r²SCAN gives Li2AgIn (F-43m) a highest Γ-point phonon frequency without LO–TO splitting of 346 1/cm, a lowest optical phonon frequency of 120 1/cm and a root mean square phonon frequency ω_rms of 219 1/cm. r²SCAN+rVV10 predicts that TmAgS2 (Pmc21) has a ρ of 5.58 g cm⁻³. GGA-PBEsol gives Cd3Si8C8 (P3m1) a calculated band-gap energy of 0.0 eV. BEEF-vdW predicts that SrZnVN3 (Cc) has a magnetic moment per atom of 0.0 μB per atom. r²SCAN gives Na2PdH2 (I4/mmm) a resistivity ρ at 300 K of 36 uOhm cm. r²SCAN+rVV10 gives ilmenite-type TiSnO3 (R-3) a calculated Kane energy at the minimum direct band gap of 1.04 eV. HSE06+D3 predicts that YTeCl (Pmmn) has a magnetic moment per atom of 0.0 μB per atom. r²SCAN predicts that CaGaSiH (P3m1) has an E_f of -0.5 eV atom⁻¹. r²SCAN, averaged at 300 K gives Sr2BiTaO6 (P21/c) an average hole effective mass of 0.60 mₑ. r²SCAN+rVV10 predicts that Li3AgMoO5 (Cc) has a magnetic moment per atom of 0.0 μB per atom. r²SCAN predicts that Y2ThH9 (Immm) has a cell volume per atom of 9 Å³/atom. r²SCAN+U, from the elastic constants predicts that delafossite CuCoO2 (R-3m) has a compressional wave speed in the polycrystal of 6.89 km s⁻¹, a S-wave velocity VS of the polycrystalline aggregate of 3.48 km s⁻¹ and a Debye temperature θD calculated from elastic constants of 528 K. r²SCAN gives ferruccite (NaBF4) an optical permittivity ε_opt of 1.77. r²SCAN+U+rVV10 predicts that SrMnBr4 (P2/m) has a ρ of 4.06 g cm⁻³ and a ΔE vs. competing phases of 71 meV/atom. GGA-PBEsol gives MgPtGe (F-43m) (wavelength: 532, thickness: 10) a CIE 1976 colour parameter b* of 45, a chroma in the L*a*b* color space of 45, a solar absorptance αs (flat surface) of 27 %, a visible light transmittance of a film 10 nm thick of 60 %, a spectral bandwidth of optical hyperbolicity of 0.00 eV and a reflectance difference between polarizations at 532 nm of 0 points. r²SCAN gives YbRu (Pm-3m) a ρ of 12.32 g cm⁻³, a ΔE vs. competing phases of 140 meV/atom, a cohesive energy of the solid of 4.20 eV atom⁻¹ and a density of states at the Fermi level of 1.53 per eV per atom. DD-r²SCANH with spin-orbit coupling predicts that SrC4O4 (P4/m) has a bandgap difference (lowest direct − fundamental, DD-r2SCANH) of 0.43 eV. Boltzmann equation in PET-MAD, on a structure that the potential relaxed and DFT didn't gives LiNbO3-type MgTiO3 (R3c) (temperature: 300) an average lattice thermal conductivity at 300 K from the Boltzmann transport equation with a machine-learned potential of 13.15 W/(m K), a lattice contribution to the thermal conductivity at 300 K, maximum over all directions (Boltzmann transport, machine-learnt potential) of 13.58 W/(m K), a phonon thermal conductivity κph in the direction where it is lowest, from the Boltzmann equation with an ML potential at 300 K of 12.3 W/(m K), a κph anisotropy ratio (max/min, 300 K, MLFF + BTE) of 1.10, an isotropic average of κl at 300 K in the absence of isotopic disorder (MLFF-based Boltzmann transport calculation) of 13.33 W/(m K) and a MLIP-predicted mean relative line width of the phonon modes at 300 K from the Peierls-Boltzmann equation of 1.3 %. As measured, MgTiO3 (R-3) has a thermal conductivity of 7.53 W/(m K) (commercial dielectric ceramic grade). r²SCAN gives LiBaVO4 (I-4) a magnetic moment per atom of 0.0 μB per atom. r²SCAN gives ZrSe2 (P-3m1) (non-spin-polarized) a cell volume per atom of 26 Å³/atom. r²SCAN+rVV10 gives B2SO6 (C2) a lowest optical phonon frequency of 41 1/cm, a highest zone-centre phonon wavenumber with the longitudinal-optical (LO) correction of 1581 1/cm, a total hyperbolic bandwidth of 663 1/cm and a wavenumber of the lowest infrared-active vibration of 543 1/cm. a calculation of effective masses (r²SCAN on HSE06's structure, without spin-orbit coupling) predicts that InGaO3 (Pna21) has an absolute VBM offset between spin channels of 0.00 eV. LDA predicts that AlS4 (I41/amd) has a TDDFT absorption depth at 30.4 nm of 377.2 nm, a TDDFT absorption depth at 58.4 nm of 18.4 nm, a 30.4 nm reflectivity calculated with time-dependent DFT of 0.21 %, a 58.4 nm reflectivity calculated with time-dependent DFT of 8.8 % and an optical penetration depth at 30.4 nm divided by that at 58.4 nm of 20.5. PBEsol with independent particles and HSE06's gap, at 532 nm predicts that Hg2B5O9Cl·H2O (P1) (gap: HSE06, wavelength: 532, thickness: 500) has a n at 532 nm (for ħω < direct Eg) of 1.90 and an optical birefringence at λ = 532 nm (provided ħω is below the direct bandgap) of 0.125.